Computed values

According to r2SCAN, Y10RhAl3 [No. 194] has a vib. free energy (50 K) of 23 meV/atom, a vib. free energy (100 K) of 18 meV/atom, a vib. free energy (200 K) of -6 meV/atom, a vib. free energy (298 K) of -41 meV/atom, a vib. free energy (600 K) of -194 meV/atom and a vib. free energy (1000 K) of -456 meV/atom.